DFT results

Mg2InAlF8 in C2/m by r2SCAN meta-GGA => average Bader volume of Mg 4.9 Å³, average Bader volume of In 26.6 Å³, average Bader volume of Al 3.0 Å³, average Bader volume of F 15.5 Å³
C11H21N3 in Cc by r2SCAN+rVV10 => average Bader volume of C 8.7 Å³, average Bader volume of H 6.5 Å³, average Bader volume of N 13.3 Å³